* W(110) (bare) against a-Si$_3$N$_4$ terminated by NH$_2$ at 4.3 per nm² and NH at 4.3 per nm², initial uptake of Mo(CO)6 after the inhibitor thiophene (100 Pa; a full layer wherever it stays), P$_{prec}$ = 10 Pa: transition-state theory on optB88-vdW//r²SCAN+rVV10 (no better than guessing on published processes) (remark: r2SCAN+rVV10 missed its lab check on sticking probabilities; first steps on ideal surfaces, not a film's selectivity; one patch of a glass that a learned potential made; the slab has a lower form; this approach missed its lab check on selectivity; uptake on W(110) is rough) log10 of the uptake rate ratio of W(110) to Si$_3$N$_4$ at 150 °C 2.8, log10 of the uptake rate ratio of W(110) to Si$_3$N$_4$ at 250 °C 1.9, log10 of the uptake rate ratio of W(110) to Si$_3$N$_4$ at 350 °C 1.3